Simulation summary

crystal  space group  case  functional  remark  result  measured
free-standing (01-11) La2O3 slab (hexagonal, P-3m1) comprising 6 cation layers  -  1 units of 2 N in place of 3 O on every face per 55 Å² cell, 2×1, Miller indices referred to a 3.9 × 3.9 × 6.1 Å cell  PBEsol on r2SCAN+rVV10 geometries  not checked against measurements  surface energy (mean of both faces, relative to the crystal and free NH3 and H2O at 0 K) 2.7 J/m²; energy relative to the bulk hexagonal (P-3m1) phase and free NH3 and H2O at 0 K 758.2 meV per cation; energy change from the bare film (per 3 O replaced by 2 N, taking up NH3 and giving off H2O, negative if favorable) 6.638 eV; magnitude of the difference between its faces' vacuum levels 0.00 eV  -
β-Ga2O3(-201) slab in vacuum (6 cation layers, bulk space group C2/m)  -  1 × (O → 2 Cl) on every face per 45 Å² cell, 2×1 surface cell, indices w.r.t. the 12.2 × 3.0 × 5.8 Å cell  r2SCAN+rVV10  not checked against measurements  surface energy (mean of both faces, relative to the crystal and free HCl and H2O at 0 K) 0.6 J/m²; energy relative to the bulk β (C2/m) phase and free HCl and H2O at 0 K 146.0 meV per cation; energy change from the bare film (per O replaced by 2 Cl, taking up HCl and giving off H2O, negative if favorable) -1.861 eV; magnitude of the difference between its faces' vacuum levels 0.00 eV; change in ionisation energy from the bare film (from the bulk band edge, mean of both faces) 0.62 eV  -
freestanding (001)-oriented tetragonal HfO2 (P42/nmc) thin film with a thickness of 6 cation layers  -  orientation referred to a 3.6 Å × 3.6 Å × 5.2 Å cell, in-plane strain ε_xx = ε_yy = -1.5%, uncovered faces  HSE06 on r2SCAN+rVV10 geometries  not checked against measurements; it may have no barrier to the lower form; only metastable  surface energy (mean of both faces, relative to the equally strained crystal) 1.3 J/m²; energy relative to the bulk monoclinic (P21/c) phase without strain 517.1 meV per cation; magnitude of the difference between its faces' vacuum levels 0.00 eV  -
self-standing TiO2(010) film of 6 cationic layers derived from the bulk brookite structure  -  orientation given for a 9.2 × 5.4 × 5.1 Å bulk cell, each surface carrying 2 adsorbed H2O per 47 Å²  one-shot HSE06 on r2SCAN+rVV10 orbitals and geometries  the same calculation in r2SCAN+rVV10 missed its lab check  surface energy (mean of both faces, relative to the crystal and free H2O at 0 K) 0.2 J/m²; energy change from the bare film (per H2O taken up, negative if favorable) -1.026 eV  -
a free-standing (010) film of 5 cation layers cut from polar orthorhombic (Pca21) Hf0.5Zr0.5O2  -  polar axis c, Hf and Zr in alternate planes, bare  r2SCAN on r2SCAN+rVV10 geometries  not checked against measurements; it may have no barrier to the lower form; only metastable  surface energy (mean of both faces) 2.0 J/m²; energy relative to the bulk monoclinic (P21/c) phase 710.2 meV per cation; magnitude of the difference between its faces' vacuum levels 0.17 eV  -
cubic iridium (Ir)  Fm-3m  crystal surface cut parallel to the (5 3 -1) plane, non-reconstructed, misoriented from the (110) plane  RPBE on rescaled PBEsol geometries  not checked against measurements  surface energy 2.7 J/m²  -
c-CeO2(100) (fluorite, Fm-3m, free-standing slab, 6 cation layers)  -  both in-plane lattice parameters strained by +2%, bare faces  HSE06 on r2SCAN+rVV10 geometries  not checked against measurements  surface energy (mean of both faces, relative to the equally strained crystal) 1.5 J/m²; energy relative to the bulk cubic (fluorite, Fm-3m) phase without strain 536.9 meV per cation; energy of the equally strained crystal that it was cut from relative to the bulk cubic (fluorite, Fm-3m) phase without strain 65.7 meV per cation; magnitude of the difference between its faces' vacuum levels 0.00 eV  -
free-standing GeO2 in the rutile structure (P42/mnm, (101) slab, thickness = 6 cation layers)  -  5 adsorbed HF per face in a 2×1 cell (46 Å²)  r2SCAN on r2SCAN+rVV10 geometries  not checked against measurements  surface energy (mean of both faces, relative to the crystal and free HF at 0 K) -1.0 J/m²; energy relative to the bulk rutile (P42/mnm) phase and free HF at 0 K -242.8 meV per cation; energy change from the bare film (per HF taken up, negative if favorable) -1.619 eV  -
free-standing (110) film of 10 cation layers cut from zinc blende (F-43m) GaN  -  indexed using lattice parameters 4.5, 4.5 and 4.5 Å, 2×2 simulation cell, 6 H2O per 57 Å² added to each of the two surfaces  r2SCAN+rVV10  this method missed its lab check  surface energy (mean of both faces, relative to the crystal and free H2O at 0 K) -1.1 J/m²; energy change from the bare film (per H2O taken up, negative if favorable) -1.985 eV  -
(001) slab in vacuum with 5 cation layers cleaved from bulk θ-Al2O3 (space group C2/m)  -  Miller indices referred to a 11.8 × 2.9 × 5.6 Å cell, clean surface  one-shot HSE06 on r2SCAN+rVV10 orbitals and geometries  not checked against measurements  surface energy (mean of both faces) 1.8 J/m²; energy relative to the bulk α (corundum, R-3c) phase 421.3 meV per cation  -
cubic titanium nitride (TiN)  Fm-3m  (332) surface, unreconstructed vicinal of Ti-terminated (111), edge termination second lowest in energy in PBEsol at midpoint chemical potentials, minimum coordination 2 (on Ti), Δn_N = −0.33 per period relative to crystal and terraces  r2SCAN+rVV10 on rescaled PBEsol geometries  not checked against measurements; run without spin, though a magnetic state lies lower  surface energy (chemical potentials midway between the pure elements' limits) 4.6 J/m²  -
Pt  Fm-3m  (221) surface, unreconstructed, vicinal to (111)  RPBE on rescaled PBEsol geometries  not checked against measurements  surface energy 1.4 J/m²  Pt (Fm-3m): mean surface energy 2.28 J/m² (at the melting point)
c-ZrO2 (111) slab in vacuum (Fm-3m, 5 cation layers)  -  at +3% biaxial strain, bare, held to its symmetry  r2SCAN on r2SCAN+rVV10 geometries  not checked against measurements; keeps its phase only while its symmetry is held  surface energy (mean of both faces, relative to the equally strained crystal) 1.3 J/m²; energy relative to the bulk monoclinic (P21/c) phase without strain 593.7 meV per cation; magnitude of the difference between its faces' vacuum levels 0.00 eV  -